Computed values

Q: What does LDA give for RuAl7 (Cmmm)?
A: The atomic volume is 14.7 A^3/atom.

Q: What does HSE give for orthorhombic Cl3Na2Tl (Immm)?
A: The atomic volume is 27.0 A^3/atom.